DFT results

crystal  space group  method  result
tetragonal Cs2CdSnO4  I-4  r²SCAN  hole mass (in the ab plane) 5.2 m_e; hole mass (along c) 3.5 m_e
triclinic Ba2C2I  P-1  r2SCAN+rVV10  bulk modulus 32 GPa
monoclinic CsPdPaSe3  P21/m  r2SCAN+rVV10  volume 29.7 Å³/atom
rhombohedral Tl4BiSc3Te8  R-3m  r2SCAN+rVV10  electrons per atom (filled shells, Sc 3d) 1.6; band centre from the valence band top (filled shells, Sc 3d) -2.86 eV; electrons per atom (filled shells, Te 5s) 1.8; band centre from the valence band top (filled shells, Te 5s) -11.54 eV; electrons per atom (filled shells, Te 5p) 4.6; band centre from the valence band top (filled shells, Te 5p) -3.00 eV